Calculated properties

HSE06 gives chalcopyrite BeSiAs2 (#122) a V/N of 18.9 Å³ per atom.
r2SCAN gives Mo6Cu3Zn2Al13 (Pmmm) a V/N of 14.4 Å³ per atom.